First-principles data

[RPBE + transition-state theory with a kT/h prefactor] silicon dangling bond with three oxygen back bonds near the interface between SiO2 and Si(001) (model 3), 3.6 Å into the amorphous SiO2 from interface 2, total charge 0, reaction: Si-H + HF → Si-F + H2 (remark: one path at one site in one model; more than one step, with one saddle converged; not checked against measurements): log10 of the zero-point-corrected forward rate per second (at 125 °C) = -5.1, log10 of the zero-point-corrected forward rate per second (at 400 °C) = 2.5, log10 of the zero-point-corrected reverse rate per second (at 125 °C) = -18.2, log10 of the zero-point-corrected reverse rate per second (at 400 °C) = -5.2